Task: estimate the ωB97M-V without VV10//ωB97X-D3(BJ) result for gaseous GaEt3 (name: triethylgallium (TEGa)) (remark: not checked against measurements).
Answer: isotropic static electronic polarizability 15.6 Å³

Q: What does r2SCAN give for Al dopant on the Si sublattice at the C core of the 90° Shockley partial on the basal plane in SiC (silicon carbide) (space group P63mc) (4H polytype, Burgers vector 1/3⟨1-100⟩, line along ⟨11-20⟩, glide plane (0001), core structure: glide set, with the double-period reconstruction, one defect per 12.3 Å of line) (remark: this method missed its lab check in Si)?
A: The binding energy to the dislocation in charge state -1 (positive = attractive) is 0.49 eV.

Q: What does r2SCAN give for an ordered alloy formed by replacing 1 out of every 8 Ga atoms with Be in GaAs (gallium arsenide) (space group F-43m) (neutral Ga7BeAs8 cell of symmetry F-43m, in shear on (111) along [11-2], other stresses relaxed)?
A: The energy increase ΔE relative to the unsheared crystal at 1.4% shear strain is 0.5 meV/atom, the energy increase ΔE relative to the unsheared crystal at 3.5% shear strain is 2.7 meV/atom, the energy increase ΔE relative to the unsheared crystal at 7% shear strain is 10.6 meV/atom, the energy increase ΔE relative to the unsheared crystal at 10.5% shear strain is 23.2 meV/atom, the energy increase ΔE relative to the unsheared crystal at 14% shear strain is 40.3 meV/atom and the energy increase ΔE relative to the unsheared crystal at 17.5% shear strain is 61.3 meV/atom.

Q: What does r2SCAN give for LiIrAl2 (space group Fm-3m) (r2SCAN structure)?
A: The product of bulk resistivity and electron mean free path, ρ₀λ, for constant mean free path is 8.45 ×10⁻¹⁶ Ω m².

Q: What does r2SCAN give for an O atom (bonded to 4 In; 3.95 Å from the defect) at an O vacancy holding one H (charge +1; as H on metal; the missing O was bonded to 1 In, 1 Ga and 2 Zn; nearest metals Ga at 1.7 Å, Zn at 2.1 Å, In at 2.5 Å, Zn at 2.8 Å and Zn at 3.5 Å) in amorphous In-Ga-Zn oxide (In:Ga:Zn = 4:2:3) (remark: not checked against measurements; a learned potential made the glass; without the cell's charged background, about 0.2 eV higher per unit of positive charge; with the core hole its sign may differ)?
A: The O 1s binding energy shift in the initial-state approximation, relative to the O mean in the pristine film is -0.48 eV and the initial-state O 1s core-level shift (CLS) from the same atom's binding energy in the pristine structure is -0.01 eV.

Task: estimate the TASK result for vacant O site near the boundary between non-crystalline SiO2 and non-crystalline InGaZnO4 (model 2) (3.4 Å into the amorphous InGaZnO4 from interface 2, at a site bonded to 1 Ga + 1 In + 1 Zn) (remark: one site in one model; shallow levels aren't counted; includes a wider rearrangement of the stack; a lower structure may be missing).
Answer: equilibrium charge state for E_F = E_VBM of a-InGaZnO4 2 e and stable charge state with the Fermi level at the conduction band minimum of a-InGaZnO4 0.00 e

Q: What does HSE06+rVV10 on r²SCAN+rVV10 geometries give for one W atom on free-standing pristine monolayer 1T-TiS2 (remark: the same calculation in r2SCAN+rVV10 missed its lab check; a lower state that displaces an atom of the sheet isn't counted)?
A: The E_sheet + E_free atom − E_sheet+atom at the most stable site is 5.28 eV.

Q: What does HSE06 on r²SCAN+rVV10 geometries give for an M-phase (P21/c) Hf0.5Zr0.5O2 (100) film with 7 layers of metal ions and vacuum on both sides (Hf and Zr in alternate planes, bare) (remark: not checked against measurements)?
A: The specific surface energy (mean of both faces) is 1.93 J m-2, the relative energy ΔE referenced to monoclinic P21/c bulk is 472.5 meV per cation and the magnitude of the vacuum-level step across the film is 0.25 eV.

Q: What does r²SCAN+rVV10 give for the reaction HfCp(NMe2)3 → C11H22HfN3* + H* (by C-H scission; HfCp(NMe2)3 = (cyclopentadienyl)tris(dimethylamido)hafnium) at a full inhibitor layer of methanethiol (bound by MeSH → CH3S* + ½ H2; 6.3 per nm²) on Ru(0001) (clean surface) (1.57 nm² cell) (remark: not checked against measurements; an unconfirmed saddle; the inhibitors move aside, over an unknown barrier)?
A: The ΔE‡ relative to the separated reactants is 1.01 eV, the ΔE‡ (from the adsorbed state) is 1.71 eV and the increase in TS energy caused by the inhibitor, relative to the uninhibited surface, each at its best site is 4.07 eV.

Task: estimate the r²SCAN+rVV10 result for single Sr adatom on a free-standing h-BN monolayer containing a single N vacancy (at the transition state for passing through).
Answer: E_def of the sheet 11.62 eV

Q: What does r²SCAN+rVV10 give for the reaction [C6H5S]* + HfCl4 → Cl* + [C6H5S]HfCl3 at a full inhibitor layer of benzenethiol (bound by PhSH + NH2* → C6H5S* + NH3; 3.4 per nm²) on a-Si3N4 with 4.3 NH2/nm² and 4.3 NH/nm² (1.16 nm² cell) (remark: one patch of a glass that a learned potential made; the slab has a lower form)?
A: The transition-state Hf–S distance (reacting atoms) is 2.58 Å, the transition-state Cl–Si distance (reacting atoms) is 2.56 Å, the transition-state Hf–Cl distance (reacting atoms) is 2.57 Å and the transition-state S–Si distance (reacting atoms) is 2.92 Å.

Q: What does r²SCAN+rVV10//PBE0-D3(BJ) give for the gas-phase reaction SiBr3I → SiBr2I + Br (remark: not checked against measurements)?
A: The Δ_rH(298 K) is 348.4 kJ mol⁻¹.